Calculated properties

Task: estimate the r2SCAN result for interstitial O in amorphous InGaZnO4 of low density (5.53 g/cm³) (at a site where it rests at charge 0 as a peroxide ion, with O bonded to Zn at 2.06 Å, Ga at 2.28 Å, In at 2.38 Å, and O bonded to Zn at 2.01 Å, In at 2.19 Å) (remark: a learned potential made the glass; not checked against measurements, and a related check on crystals missed; one site in one model).
Answer: transition level ε(0/2−) measured from the VBM 0.81 eV

Task: estimate the r²SCAN+rVV10 with HSE06 band edges result for a Re dopant on an Al site (Re_Al) in ordered AlSb0.5As0.5 in No. 115 (atomically ordered alloy) (remark: spin-orbit coupling matters here, and is left out; less sure for a partly filled d or f shell).
Answer: transition level ε(+/0) measured from the VBM 0.55 eV and donor ionization energy (+/0) 0.79 eV

Task: estimate the HSE06 result for an As dopant on an O site (As_O) in B-Nb2O5 in No. 15 (8f site, 2-fold Nb coordination, ⟨d⟩ = 1.94 Å) (remark: a lower state may be missing; an unsure finite-size correction; the host's gap is unsure; not checked against measurements).
Answer: transition level ε(7+/5+) measured from the VBM 2.04 eV and transition level ε(7+/5+) measured down from the CBM 2.04 eV

Q: What does r2SCAN give for N on O's site in rhombohedral LaAlO3 in R-3c (net spin 1 μB at charge +2 and 2 μB at charge +1, in a metastable form at charge +1) (remark: one charge is never the lowest (negative U); a lower electronic state was found; this method missed its lab check)?
A: The transition level ε(2+/+) measured from the VBM is 3.84 eV and the transition level ε(2+/+) measured down from the CBM is 0.55 eV.

Q: What does HSE06 give for C on S's site in Zn4SeS3 in P-43m (an ordered alloy) (remark: the host's gap may be too narrow)?
A: The acceptor ionization energy (0/−) is 0.95 eV, the transition level ε(0/−) measured down from the CBM is 2.08 eV, the transition level ε(−/2−) measured from the VBM is 1.83 eV and the transition level ε(−/2−) measured down from the CBM is 1.21 eV.

Task: estimate the dielectric-dependent range-separated hybrid r²SCAN result for Nb on W's site beside F on S's site in free-standing monolayer 2H-WS2 (remark: such values missed their lab check).
Answer: acceptor ionization energy (0/−) 2.49 eV, transition level ε(0/−) measured down from the CBM 0.44 eV and absolute (0/-1) transition level (vacuum level = 0) -3.94 eV

Q: What does DD-RSH-CAM give for a Se dopant on a S site (Se_S) in zincblende CdS in No. 216 (remark: a charge may not be stable)?
A: The transition level ε(2+/0) measured from the VBM is 0.16 eV and the transition level ε(2+/0) measured down from the CBM is 2.52 eV.

Q: What does DD-RSH-CAM give for an Au dopant on a B site (Au_B) in cubic BN (remark: not converged with the cell's size; spin-orbit coupling matters here, and is left out; less sure for a partly filled d or f shell)?
A: The transition level ε(−/2−) measured from the VBM is 4.11 eV and the transition level ε(−/2−) measured down from the CBM is 2.43 eV.